- NiSi(010) slab with one P atom substituted at the Si site 3.3 Å below its Ni/Si-terminated surface, axes b < a < c: r²SCAN+rVV10 on rescaled rev-vdW-DF2 geometries (remark: the same calculation in rev-vdW-DF2 missed its lab check on pure metals) substitution energy E_sub with PH3 gas minus 3/2 H2 as the P reservoir and solid Si as the Si reservoir -0.04 eV, ΔE_seg (this site minus the equivalent site at 5.0 Å depth) 0.03 eV
- Rh(111) with one Rh atom 4.3 Å below the surface replaced by C, C relaxes off the site: RPBE on rescaled rev-vdW-DF2 geometries (remark: the same calculation in rev-vdW-DF2 missed its lab check on pure metals) substitution energy of C for Rh (C referenced to gas-phase CH4 minus 2 H2, Rh to solid Rh) 3.73 eV
- single N_Ru defect on a site 0.8 Å under the stepped (10-15) surface of Ru, N relaxes off the site: BEEF-vdW on rescaled rev-vdW-DF2 geometries (remark: the same calculation in rev-vdW-DF2 missed its lab check on pure metals; metastable, as a structure with a displaced host atom lies over 1 eV lower) substitution energy E_sub with NH3 gas minus 3/2 H2 as the N reservoir and solid Ru as the Ru reservoir 1.91 eV, ΔE_seg (this site minus the equivalent site at 3.9 Å depth) -1.85 eV